First-principles data

LuCo<sub>2</sub>Cr<sub>3</sub>S<sub>8</sub> (space group #166) by r²SCAN => V/N 18.4 Å3/atom